Formula & Symmetry & Case & Functional & Result \\
\hline
LiNdO2 & P21/c & temperature: 300, carriers: electrons, doping: 19 & DFT (r2SCAN) & AMSET peak σS² along the most favourable axis divided by σS² along the least favourable axis at equal n-type doping and 300 K 3.4; peak n-type ZT at room temperature with an assumed lattice thermal conductivity 0.23; electron DP constant 1.1 eV; ε$_∞$ (AMSET input) 4.1; total (electronic + ionic) dielectric constant passed to AMSET 16.9; effective polar phonon energy 67 meV \\
Cd$_2$CaP$_2$ & P-3m1, trigonal & temperature: 300, carriers: electrons, doping: 19 & DFT (r2SCAN) & AMSET peak σS² along the most favourable axis divided by σS² along the least favourable axis at equal n-type doping and 300 K 10.8; peak n-type ZT at room temperature with an assumed lattice thermal conductivity 0.20; electron DP constant 4.2 eV; ε$_∞$ (AMSET input) 9.9; total (electronic + ionic) dielectric constant passed to AMSET 20.0 \\
calcite-type ScBO$_3$ & - & temperature: 300, carriers: electrons, doping: 19 & DFT (r2SCAN) & AMSET peak σS² along the most favourable axis divided by σS² along the least favourable axis at equal n-type doping and 300 K 1.0; peak n-type ZT at room temperature with an assumed lattice thermal conductivity 0.40; electron DP constant 3.4 eV; ε$_∞$ (AMSET input) 3.6; total (electronic + ionic) dielectric constant passed to AMSET 13.1; effective polar phonon energy 69 meV \\
Ba$_2$NF & R-3m, rhombohedral & temperature: 300, carriers: electrons, doping: 19 & DFT (r2SCAN) & AMSET peak σS² along the most favourable axis divided by σS² along the least favourable axis at equal n-type doping and 300 K 1.0; peak n-type ZT at room temperature with an assumed lattice thermal conductivity 0.34; electron DP constant 2.8 eV; ε$_∞$ (AMSET input) 4.8; effective polar phonon energy 41 meV \\